Computed values

| Crystal | Space group | System | Theory | Remark | Result |
|---|---|---|---|---|---|
| Cr5Mo3 | P4/mmm, No. 123 | - | HSE06 hybrid DFT | without LO-TO splitting | top zone-centre optical mode 362 cm-1 |
| As2Ga3P | P3m1, No. 156 | +1.5% axial strain along [0001] at fixed cross-section | RS-DDH | - | calculated band gap 1.20 eV |
| Cu2PdZn3 | P4/mmm, No. 123 | - | MACE-MPA-0 (machine-learned potential) | doubtful: the cell is unstable against strain in DFT | bulk elastic modulus 116 GPa |
| ClLaLiN | R3m, No. 160 | - | PET-OMAD-S+D3(BJ) (machine-learned potential) | - | formation enthalpy -1.51 eV/atom |
| ClI2K3 | P-3m1, No. 164 | - | r²SCANh | - | calculated band gap 4.96 eV |
| Mg3WAs3 | Cmcm | - | HSE06 hybrid DFT | - | formation enthalpy -0.07 eV/atom |
| AuCo4Sc | F-43m, No. 216 | - | SevenNet-0 (machine-learned potential) | - | formation enthalpy -0.20 eV/atom |
| PtSr2Zn | P4/mmm, No. 123 | - | rSCAN | - | formation enthalpy -0.48 eV/atom |